Task: estimate the r²SCAN result for monoclinic FeSi (P21/c).
Answer: elastic constant (C46) 3.7 GPa

Q: What does r2SCAN+U give for monoclinic VZnSi2O6 (C2/c)?
A: The bulk over shear modulus is 1.78, the longitudinal sound speed is 6.86 km/s, the transverse sound speed is 3.88 km/s, the mean sound speed is 4.32 km/s, the Debye temperature is 575 K and the minimum lattice thermal conductivity is 1.6 W/(m K).

Q: What does r2SCAN+rVV10 give for orthorhombic PdLa4Te3 (Cmmm)?
A: The plasma frequency is 2.36 eV, the rms Fermi velocity is 3.34 ×10⁵ m/s, the resistivity times mean free path is 31.7 ×10⁻¹⁶ Ω m², the lowest plasma frequency is 1.78 eV, the highest plasma frequency is 2.80 eV and the resistivity times mean free path along best axis is 23.1 ×10⁻¹⁶ Ω m².

Task: estimate the r²SCAN result for orthorhombic AuCu2Pd5 (Immm).
Answer: mean Bader charge (Pd) -0.08 e, mean Bader charge (Cu) 0.30 e and mean Bader charge (Au) -0.17 e